First-principles data

Crystal	Space group	Functional	rms vibrational amplitude of thallium along a single axis at T = 0 K [Å]	rms vibrational amplitude of phosphorus along a single axis at T = 0 K [Å]
P5Tl	Pmc21	r2SCAN	0.053	0.054